{"formula": "MnRhO4", "sg": "P21", "xc": "r2SCAN+D3(BJ)", "remark": "doubtful", "ΔH_f [eV per atom]": -1.32}
{"formula": "Zr3TiC2Ga2", "sg": "P3m1", "xc": "r²SCAN", "ΔH_f [eV per atom]": -0.84}
{"formula": "TiVO3", "sg": "R3c", "xc": "PBE+U", "ΔH_f [eV per atom]": -2.98}
{"formula": "C10H16N2O3S4", "sg": "C2/c", "xc": "rVV10", "ΔH_f [eV per atom]": -0.22}
{"formula": "InAl5AsSb5", "sg": "P3m1", "xc": "AM05", "remark": "doubtful: it includes the strain energy of another functional's geometry", "ΔH_f [eV per atom]": -0.10}
{"formula": "WNbTe4", "sg": "Cmm2", "xc": "rMS-RPBEl", "remark": "doubtful: it includes the strain energy of another functional's geometry", "ΔH_f [eV per atom]": -0.25}
{"formula": "SmRuGe", "sg": "P4/nmm", "xc": "PET-OMat-S (machine-learned potential)", "ΔH_f [eV per atom]": -0.68}
{"formula": "α-hexalithium uranate", "xc": "DFT-LDA", "remark": "doubtful: it includes the strain energy of another functional's geometry", "ΔH_f [eV per atom]": -2.69}